DFT results

r2SCAN+U predicts that LiVF3 in R3c has a phonon mean free path at 50% cumulative lattice thermal conductivity at 300 K (BTE, r2SCAN+U) of 11.1 nm and a relative weight of four-phonon processes in the scattering of heat-conducting phonons at 300 K (r2SCAN+U Boltzmann transport) of 25.0 %.
r2SCAN+rVV10 predicts that orthorhombic LiBa2AlGe2 (lithium barium aluminum germanide) in Ibam, #72 has a theoretical density of 4.72 g/cm3, a ΔE vs. competing phases of -59 meV/atom, a cohesive energy per atom of 3.63 eV atom⁻¹ and a D(E_F) of 0.08 per eV per atom.
r²SCAN predicts that cubic Rh3Sb (rhodium antimonide) in Pm-3m, #221 has a formation energy per atom of -0.27 eV atom⁻¹.
HSE gives orthorhombic BaY2MgO5 (barium yttrium magnesium oxide) in Pnma, #62 a magnetization M of 0.00 μB per atom.